DFT results

formula, symmetry, case, method, lowest optical phonon frequency at Γ (imaginary shown as negative) [cm-1]
CdZn3Se2Te2, "R3m, rhombohedral", +2.25% uniaxial strain along [11-20], PET-OMat-S (machine-learned potential), 27.83